Simulation summary

With BEEF-vdW on rev-vdW-DF2 geometries, we obtain for an ordered monolayer of the carboxylic acid C3H6O2 (R-COOH → RCOO* + ½ H2, R = ethyl) on pristine (111) facet of Cu (5.21 molecules per square nanometre, with 2 in the computational cell) (remark: this kind of calculation missed its lab check; such changes were mostly too negative) a ΔWF upon coating of -0.85 eV.
Calculations on one Al atom on free-standing monolayer 1H-WSe2 with two neighbouring empty Se columns with HSE06+rVV10 on r2SCAN+rVV10 geometries (remark: the same calculation in r2SCAN+rVV10 missed its lab check) yield a binding energy at the global-minimum site with respect to the free atom, positive if bound of 3.58 eV, a saddle-point energy for passing through, measured from the free-atom limit of -2.89 eV, an energy at the most stable site relative to an adatom on the pristine sheet of -2.55 eV and a saddle-point energy for permeation through the sheet, relative to an adatom on the pristine sheet of -1.85 eV.
Calculations on the gas-phase reaction IrI3 → IrI2 + I with a collision-limit estimate on ωB97M(2)//PBE0-D3(BJ) with Lindemann falloff (remark: not checked against measurements; a ground state's spin is unsure; spin-orbit coupling is treated only roughly) yield a log k upper limit (base 10, k in s⁻¹) at 300 °C and 100 Pa N2 of -3.8.
With transition-state theory on r2SCAN+rVV10, we obtain for RuO4 adsorbed on a full inhibitor layer of trichloro(propyl)silane (bound by Si(nPr)Cl3 → SiC3H7Cl* + 2 Cl*; 1.3 per nm²), less one molecule per cell, on bare Ru(0001) (1.57 nm² cell) (remark: not checked against measurements; with estimated vibrations) an E_a(molecular desorption, 250 °C) in the Arrhenius rate law of 4.77 eV, a lg(A/s⁻¹) for desorption of the undissociated molecule, T = 250 °C of 17.7, a log10 k_des (k_des in s⁻¹) for desorption of the intact molecule at 150 °C of -39.1, a log10 k_des (k_des in s⁻¹) for desorption of the intact molecule at 250 °C of -28.2 and a log10 k_des (k_des in s⁻¹) for desorption of the intact molecule at 350 °C of -20.8.
Calculations on an O atom (neighbours Ga at 1.87 Å (which has 4 O), Zn at 1.94 Å (5 O), Zn at 2.07 Å (4 O)) in InGaZnO4 in the amorphous phase (non-defective cell, melt-quench realization 5, spectrum broadened by 1 eV, photon energies calibrated using the experimental ZnO peak) with r2SCAN with a full core hole (remark: such values missed their lab check; a learned potential made the glass) yield an O K-edge onset energy (σ = 0.25 Mb) of 531.84 eV, an O K-edge absorption centroid position in the 528–548 eV window of 538.68 eV, an O K-edge XAS peak position (1st of 3 peaks) of 534.2 eV, an O K-edge XAS peak position (peak 2 of 3) of 541.1 eV and an O K-edge absorption peak energy (3rd of 3 peaks) of 545.1 eV.
Calculations on TaCl3Br⁻(g) → TaCl2Br⁻(g) + Cl(g) with ωB97M-V//ωB97X-D3(BJ) (remark: not checked against measurements; a ground state's spin is unsure) yield a reaction energy for dissociation at 0 K of 4.92 eV.
Calculations on the reaction OH(surface) + HF(g) → F(surface) + H2O(g) on α-cristobalite SiO2(101) with 4.9 single silanols per nm², after replacing 1.2 OH per nm² by F (A = 1.63 nm² per surface cell) with r2SCAN+rVV10 (remark: not checked against measurements) yield an integral reaction energy at this coverage, averaged from zero coverage of -0.35 eV and an average reaction energy from 0.6 per nm² to this coverage of -0.35 eV.
With r2SCAN+rVV10 on rescaled rev-vdW-DF2 geometries, we obtain for Mo in place of one N atom 2.1 Å below the TiN(100) surface (remark: the same calculation in rev-vdW-DF2 missed its lab check on pure metals; metastable, as a structure with a displaced host atom lies over 1 eV lower) a substitution energy (Mo taken from solid Mo, N returned to gaseous NH3 minus 3/2 H2) of 10.66 eV and a ΔE_seg (this site minus the equivalent site at 4.3 Å depth) of 0.25 eV.